Calculated properties

Formula & Symmetry & Case & Theory & Result \\
\hline
LaYSbO2 & I4mm & (100) surface, 9.8 Å film & DFT (r2SCAN) & mean NN distance 2.415 Å; separation of the film's two opposite outermost atomic planes 8.022 Å; min. internuclear distance 2.088 Å \\
rhombohedral F6 Fr1 Ru1 (112̄0) surface & R3̄m, rhombohedral & 12.2 Å thin film & hybrid DFT (HSE06) & mean NN distance 2.022 Å; separation of the film's two opposite outermost atomic planes 10.76 Å; min. internuclear distance 1.841 Å \\
tetragonal Pd7 V1 (100) surface & I4/mmm, tetragonal & 5.8 Å thin film & DFT (r2SCAN) & mean NN distance 2.659 Å; separation of the film's two opposite outermost atomic planes 4.032 Å; min. internuclear distance 2.602 Å \\
orthorhombic Ge1 O1 Se2 Sr1 (100) surface & P2₁2₁2₁, orthorhombic & 7.0 Å thin film & hybrid DFT (HSE06) & mean NN distance 2.117 Å; separation of the film's two opposite outermost atomic planes 6.878 Å; min. internuclear distance 1.705 Å \\
tetragonal As1 Ba1 Sb1 Zn2 (100) surface & P4/nmm, tetragonal & 7.3 Å thin film & DFT (r2SCAN) & mean NN distance 2.775 Å; separation of the film's two opposite outermost atomic planes 4.979 Å; min. internuclear distance 2.589 Å \\
Zr2RhNi6 & C2/m & (001) surface, 18.0 Å film & DFT (r2SCAN) & mean NN distance 2.449 Å; separation of the film's two opposite outermost atomic planes 16.17 Å; min. internuclear distance 2.314 Å \\
orthorhombic Bi1 Ga1 O3 (010) surface & Pmc2₁, orthorhombic & 17.6 Å thin film & hybrid DFT (HSE06) & mean NN distance 1.950 Å; separation of the film's two opposite outermost atomic planes 16.35 Å; min. internuclear distance 1.822 Å \\
cubic Al1 Cu1 Hf1 Ir1 (110) surface & F4̄3m, cubic & 6.6 Å thin film & DFT (r2SCAN) & mean NN distance 2.614 Å; separation of the film's two opposite outermost atomic planes 4.536 Å; min. internuclear distance 2.563 Å \\
orthorhombic Br1 N1 Zn2 (100) surface & Pna2₁, orthorhombic & 9.3 Å thin film & DFT (PBEsol) & mean NN distance 1.995 Å; separation of the film's two opposite outermost atomic planes 7.671 Å; min. internuclear distance 1.809 Å \\
monoclinic Ca2 N5 W2 (001) surface & C2/m, monoclinic & 11.4 Å thin film & DFT (r2SCAN) & mean NN distance 1.978 Å; separation of the film's two opposite outermost atomic planes 10.27 Å; min. internuclear distance 1.762 Å \\
Sr2IrGa2 & C2/m & (010) surface, 8.7 Å film & DFT (PBEsol) & mean NN distance 2.716 Å; separation of the film's two opposite outermost atomic planes 7.123 Å; min. internuclear distance 2.425 Å \\
YbAl3 & Pm-3m & (111) surface, 9.7 Å film & DFT (r2SCAN) & mean NN distance 2.856 Å; separation of the film's two opposite outermost atomic planes 7.694 Å; min. internuclear distance 2.788 Å \\
YZr2Zn & P4mm & (110) surface, 9.3 Å film & DFT (r2SCAN) & mean NN distance 2.923 Å; separation of the film's two opposite outermost atomic planes 7.609 Å; min. internuclear distance 2.725 Å \\
hexagonal As1 Ir1 Zr1 (112̄0) surface & P6̄m2, hexagonal & 6.5 Å thin film & DFT (r2SCAN) & mean NN distance 2.580 Å; separation of the film's two opposite outermost atomic planes 4.802 Å; min. internuclear distance 2.416 Å \\
trigonal ordered Ga₀.₅Al₀.₅P₀.₅As₀.₅ (112̄0) surface & P3m1, trigonal & 7.8 Å thin film & hybrid DFT (HSE06) & mean NN distance 2.352 Å; separation of the film's two opposite outermost atomic planes 6.481 Å; min. internuclear distance 2.300 Å \\
Ti4CoZn3 & P4/mmm & (110) surface, 8.5 Å film & DFT (PBEsol) & mean NN distance 2.576 Å; separation of the film's two opposite outermost atomic planes 6.545 Å; min. internuclear distance 2.345 Å \\
monoclinic Au1 Sb2 Sn4 (100) surface & C2/m, monoclinic & 17.8 Å thin film & DFT (r2SCAN) & mean NN distance 2.805 Å; separation of the film's two opposite outermost atomic planes 16.21 Å; min. internuclear distance 2.715 Å \\
MgRuNiAl & F-43m & (110) surface, 4.2 Å film & DFT (r2SCAN) & mean NN distance 2.522 Å; separation of the film's two opposite outermost atomic planes 3.119 Å; min. internuclear distance 2.475 Å \\
cubic Ag1 Pd2 Sn1 (110) surface & Fm3̄m, cubic & 9.0 Å thin film & DFT (r2SCAN) & mean NN distance 2.747 Å; separation of the film's two opposite outermost atomic planes 7.106 Å; min. internuclear distance 2.711 Å \\
IrRhZnSn & F-43m & (110) surface, 11.0 Å film & DFT (r2SCAN) & mean NN distance 2.635 Å; separation of the film's two opposite outermost atomic planes 9.230 Å; min. internuclear distance 2.552 Å \\
dititanium carbide (Ti₂C) & - & (100) surface slab, thickness of about 10 Å, with substitution of the outermost Ti by Ta & DFT (PBEsol) & mean NN distance 2.095 Å; thickness excluding van der Waals radii 8.852 Å; separation between a replacement atom and the closest atom in the rest of the thin film 2.068 Å \\
orthorhombic Hf1 O4 Zn2 (010) surface & Pbam, orthorhombic & 9.6 Å thin film & DFT (r2SCAN) & mean NN distance 1.939 Å; separation of the film's two opposite outermost atomic planes 7.516 Å; min. internuclear distance 1.870 Å \\
tetragonal zinc telluride (ZnTe) & P4₂/mnm, tetragonal & (100) surface, 18.5 Å thin film & hybrid DFT (HSE06) & mean NN distance 2.620 Å; separation of the film's two opposite outermost atomic planes 16.28 Å; min. internuclear distance 2.548 Å \\
monoclinic Cs2 Se4 Sn2 Sr1 (010) surface & C2/m, monoclinic & 8.5 Å thin film & hybrid DFT (HSE06) & mean NN distance 2.797 Å; separation of the film's two opposite outermost atomic planes 8.021 Å; min. internuclear distance 2.517 Å \\
tetragonal Ag1 Cl5 K4 (100) surface & I4, tetragonal & 19.1 Å thin film & hybrid DFT (HSE06) & mean NN distance 2.885 Å; separation of the film's two opposite outermost atomic planes 18.79 Å; min. internuclear distance 2.599 Å \\
LuPb2 & I4/mmm & (101) surface, 3.6 Å film & DFT (r2SCAN) & mean NN distance 3.274 Å; separation of the film's two opposite outermost atomic planes 2.407 Å; min. internuclear distance 3.220 Å \\
Ag4 Zr1 & - & (001) surface slab, t_film ≈ 14 Å, surface ∥ parent {110}_cubic, outermost Ag → Cd & DFT (PBEsol) & mean NN distance 2.878 Å; thickness excluding van der Waals radii 13.34 Å; separation between a replacement atom and the closest atom in the rest of the thin film 2.900 Å \\
Ir3RhIn4 & I4/mmm & (100) surface, 4.6 Å film & DFT (r2SCAN) & mean NN distance 2.769 Å; separation of the film's two opposite outermost atomic planes 2.747 Å; min. internuclear distance 2.753 Å \\
orthorhombic F3 O1 W1 & Cmcm, orthorhombic & two-dimensional structure, 2 ML & r²SCAN+rVV10 & mean NN distance 1.891 Å; thickness excluding van der Waals radii 7.656 Å; mean interlayer distance 4.033 Å \\
Ga2AlAsTe3 & Cm & (010) surface, 10.2 Å film & hybrid DFT (HSE06) & mean NN distance 2.506 Å; separation of the film's two opposite outermost atomic planes 10.02 Å; min. internuclear distance 2.400 Å \\
B-tantalum(V) oxide (001) surface & - & 10.7 Å thin film & DFT (PBEsol) & mean NN distance 1.874 Å; separation of the film's two opposite outermost atomic planes 11.23 Å; min. internuclear distance 1.743 Å \\
hexagonal C1 N3 Ta4 (112̄0) surface & P6̄m2, hexagonal & 4.4 Å thin film & DFT (r2SCAN) & mean NN distance 2.096 Å; separation of the film's two opposite outermost atomic planes 2.781 Å; min. internuclear distance 2.043 Å \\